Calculated properties

Within PET-OMat-S+D3(BJ) (machine-learned potential), trigonal Mg2VI6 (space group P-31m) is found to have a lowest zone-center optical phonon frequency (negative if imaginary) of 59.25 1/cm.
BaSrSbI (space group R3m) was studied in DFT-LDA, where its lowest zone-center optical phonon frequency (negative if imaginary) equals 63.09 1/cm.
Within DFT (PBEsol), MnPt2Al (space group P4/mmm) (remark: not the ground state) is found to have a lowest zone-center optical phonon frequency (negative if imaginary) of 73.55 1/cm.
rhombohedral NiAgCu2 (space group R3m) was studied in MACE-MPA-0 (machine-learned potential), where its lowest zone-center optical phonon frequency (negative if imaginary) equals 33.48 1/cm.
Ta3Zn2N (space group P4132) was studied in SevenNet-0 (machine-learned potential), where its lowest zone-center optical phonon frequency (negative if imaginary) equals 73.89 1/cm.
Within MACE-MPA-0 (machine-learned potential), CsK2OsO4 (space group I-4m2) is found to have a lowest zone-center optical phonon frequency (negative if imaginary) of -55.00 1/cm.
monoclinic Hf2Se3 (space group P21/m) was studied in DFT (PBEsol), where its lowest zone-center optical phonon frequency (negative if imaginary) equals 59.46 1/cm.
Within PET-OMAD-S+D3(BJ) (machine-learned potential), rhombohedral HfPt2S6 (space group R-3) (remark: doubtful: it relaxed to a cell whose proportions differ from the given one's by over 8%) is found to have a lowest zone-center optical phonon frequency (negative if imaginary) of -41.86 1/cm.
Within PET-OMat-S (machine-learned potential), rhombohedral Ga4AlP5 (space group R3m) is found to have a lowest zone-center optical phonon frequency (negative if imaginary) of 56.91 1/cm.
Within PET-OMat-S (machine-learned potential), SrNiAl2 (space group R3m) is found to have a lowest zone-center optical phonon frequency (negative if imaginary) of 84.43 1/cm.
Within PET-OMAD-S (machine-learned potential), hexagonal PtPd5 (space group P-6m2) is found to have a lowest zone-center optical phonon frequency (negative if imaginary) of 30.41 1/cm.
tetragonal MgNi2Si2 (space group I4/mmm) was studied in DFT (PBEsol), where its lowest zone-center optical phonon frequency (negative if imaginary) equals 153.2 1/cm.
Within MACE-MPA-0 (machine-learned potential), tetragonal Mg3ScNi4 (space group P4/mmm) is found to have a lowest zone-center optical phonon frequency (negative if imaginary) of 84.07 1/cm.
cubic CaMgAgGa (space group F-43m) was studied in PET-OMAD-S (machine-learned potential), where its lowest zone-center optical phonon frequency (negative if imaginary) equals 81.91 1/cm.
Within DFT (PBEsol), Zr3RhN (space group Cmcm) is found to have a lowest zone-center optical phonon frequency (negative if imaginary) of 100.9 1/cm.
Within PET-OMAD-S (machine-learned potential), tetragonal BaMg2Bi2 (space group I4/mmm) is found to have a lowest zone-center optical phonon frequency (negative if imaginary) of 54.98 1/cm.
trigonal Ti2AgAl3 (space group P3m1) was studied in PET-OMat-S (machine-learned potential), where its lowest zone-center optical phonon frequency (negative if imaginary) equals 47.63 1/cm.
Within SevenNet-l3i5 (machine-learned potential), SrAu2AgZn2 (space group P-3m1) is found to have a lowest zone-center optical phonon frequency (negative if imaginary) of 38.31 1/cm.
monoclinic Ba2CaTaO6 (space group C2/m) was studied in DFT (PBEsol), where its lowest zone-center optical phonon frequency (negative if imaginary) equals 45.17 1/cm.
Within PET-OMAD-S (machine-learned potential), monoclinic La5Pt2 (space group C2/c) is found to have a lowest zone-center optical phonon frequency (negative if imaginary) of 29.04 1/cm.
Within DFT (PBEsol), hexagonal Y3Rh2NiIn3 (space group P-62m) is found to have a lowest zone-center optical phonon frequency (negative if imaginary) of 79.70 1/cm.
Pd2SnP (space group Pnma) was studied in DFT (PBEsol), where its lowest zone-center optical phonon frequency (negative if imaginary) equals 40.76 1/cm.
Within MACE-MPA-0 (machine-learned potential), cubic CoNiZnGe (space group F-43m) is found to have a lowest zone-center optical phonon frequency (negative if imaginary) of 152.0 1/cm.
Within PET-OMAD-S (machine-learned potential), tetragonal VCuAl (space group P4/nmm) is found to have a lowest zone-center optical phonon frequency (negative if imaginary) of 131.9 1/cm.
monoclinic Zr3Zn4In2 (space group C2/m) was studied in DFT (PBEsol), where its lowest zone-center optical phonon frequency (negative if imaginary) equals 60.49 1/cm.
Within DFT (PBEsol), rhombohedral Ta3W3Mo (space group R3m) is found to have a lowest zone-center optical phonon frequency (negative if imaginary) of 124.2 1/cm.
Within SevenNet-0 (machine-learned potential), hexagonal Hf2Mn3Ge (space group P63/mmc) is found to have a lowest zone-center optical phonon frequency (negative if imaginary) of 67.94 1/cm.
monoclinic SrLaCuSe3 (space group P21/m) was studied in DFT (PBEsol), where its lowest zone-center optical phonon frequency (negative if imaginary) equals 40.13 1/cm.
Within EAM (force field), tetragonal Ni2AuCu (space group I-4m2) is found to have a lowest zone-center optical phonon frequency (negative if imaginary) of 135.0 1/cm.
tetragonal Ga4GeSb2Te (space group I-42m) was studied in DFT (PBEsol), where its lowest zone-center optical phonon frequency (negative if imaginary) equals 52.13 1/cm.
Within DFT (PBEsol), rhombohedral MgHfAs2 (space group R3m) is found to have a lowest zone-center optical phonon frequency (negative if imaginary) of 123.0 1/cm.
Within PET-MAD-S 1.6 (machine-learned potential), tetragonal Mg5Zn4 (space group I4/mmm) is found to have a lowest zone-center optical phonon frequency (negative if imaginary) of 44.40 1/cm.